When the (11-20) surface of BaPd2Ge [P63/mmc] (6.6 Å film) is calculated with DFT (r2SCAN), the surface energy is 0.86 J/m2.